Simulation summary

When an O atom (neighbours Ga at 1.87 Å (which has 4 O), Zn at 1.90 Å (3 O), Zn at 1.99 Å (4 O), In at 2.36 Å (5 O); 2.94 Å from the defect) at an O vacancy (charge +2; the missing O was bonded to 1 Ga and 2 Zn; nearest metals Zn at 2.6 Å, Zn at 2.8 Å, Zn at 2.9 Å, Ga at 2.9 Å and Ga at 3.5 Å) in InGaZnO$_4$ with an amorphous structure is calculated with LAK on r²SCAN geometries (remark: such values missed their lab check; a learned potential made the glass), the quadrupole coupling C_Q of ¹⁷O is 2.20 MHz and the field-gradient asymmetry η is 0.42.